Calculated properties

Crystal  Symmetry  System  Method  Remark  Result
Ni₂AgAl₃  P4/mmm  -  MACE-MPA-0 (machine-learned potential)  -  bulk modulus 126 GPa
Ag₃Cd₂BiO₆  C2/m  As(O) defect (site 2 of 2), 1 of 18 replaced  LDA  doubtful: the average over energy may be far from the value at the Fermi level itself, and can even change the other way  density of states within about 0.4 eV of the Fermi level 0.189 states/eV per atom
Li4S3OH4  Pm  -  AK13  -  mean electronic relative permittivity 2.537; long-wavelength refractive index (mean over directions) 1.593
CaCu₂Al  R-3m  (10-10) face, 12.1-Å-thick slab  HSE06  doubtful: it includes the strain energy of another functional's geometry  surface energy 1.30 J/m2
K₂Na₂SeTe  P4mm  As(Te) defect, 1 of 8 replaced  r²SCAN+D3(BJ)-ATM  -  net spin moment of the cell 1 μB; largest spin moment on one atom 0.548 μB
Ti₄Co₃NiSi₄  Pm  -  r2SCAN  -  volume 12.8 Å³/atom
BaCa2Ti2H14  I4/mmm  neutral H vacancy (4-fold site), 38-atom cell, from the pure elements  PET-OMat-S (machine-learned potential)  -  formation energy 0.52 eV
In₃Ga₄AlAs₈  Cm  Inᵢ× defect, supercell of 32 atoms  vdW-DF2  -  calculated gap between filled and empty levels 0.000 eV
CuSbTe  Pnma  -  PBEsol  -  shear modulus (Hill average) 20.34 GPa; Young's modulus (Hill average) 54.14 GPa; Poisson's ratio (Hill average) 0.331; longitudinal speed of sound in a polycrystal 3.587 km/s; transverse speed of sound in a polycrystal 1.803 km/s; elastic Debye temperature 199.0 K
Sc₃TiIr₄  P4/mmm  (110) face, 6.6-Å-thick slab  BLYP  doubtful  density of states within about 0.2 eV of the Fermi level 0.655 states/eV per atom
TiSbTe  Immm  -  HSE06  -  density of states within about 0.2 eV of the Fermi level 0.143 states/eV per atom
AgMnO2  C2/m  neutral O vacancy, 36-atom cell, from the pure elements  HSE06  not the ground state; doubtful: it includes the strain energy of another functional's geometry  formation energy 3.57 eV